DFT results

AcGaO<sub>3</sub> (Pm-3m, #221) by r²SCAN -> B<sub>0</sub> 190 GPa
A15 Ta<sub>3</sub>Sb by r²SCAN -> B<sub>0</sub> 199 GPa
TiGe (Pnma, #62) by PBEsol -> B<sub>0</sub> 139 GPa
KNaMg<sub>2</sub>F<sub>6</sub> (Fm-3m, #225) by r2SCAN+rVV10 -> B<sub>0</sub> 82 GPa
Fe<sub>4</sub>AlSi<sub>3</sub> (Im-3m, #229) by r²SCAN -> B<sub>0</sub> 262 GPa
Sr<sub>2</sub>Ni<sub>2</sub>Cu (P-3m1, #164) by r²SCAN -> B<sub>0</sub> 38 GPa
LiMgAl6 (Fm-3m) by PBEsol -> B<sub>0</sub> 68 GPa
NaVMo<sub>2</sub>Se<sub>6</sub> (P6<sub>3</sub>/mcm, #193) by r²SCAN -> B<sub>0</sub> 39 GPa
Na<sub>2</sub>Gd<sub>3</sub>VW<sub>4</sub>O<sub>20</sub> (I-4, #82) by r²SCAN -> B<sub>0</sub> 91 GPa
Au7InGa3Rh3O14 (P63) by r²SCAN -> B<sub>0</sub> 174 GPa
ZrSnO4 (Pc) by r²SCAN -> B<sub>0</sub> 186 GPa
PrCuO3 (R-3c) by r2SCAN+U -> B<sub>0</sub> 180 GPa
Ni<sub>3</sub>InGa<sub>2</sub> (P6/mmm, #191) by r²SCAN -> B<sub>0</sub> 137 GPa
Li<sub>2</sub>PbNiO<sub>4</sub> (P2/c, #13) by r2SCAN+U -> B<sub>0</sub> 108 GPa
Y<sub>4</sub>Cr<sub>2</sub>NbSbO<sub>14</sub> (C2, #5) by r2SCAN+U -> B<sub>0</sub> 186 GPa
RbPtIr2O6 (Cmmm) by r²SCAN -> B<sub>0</sub> 199 GPa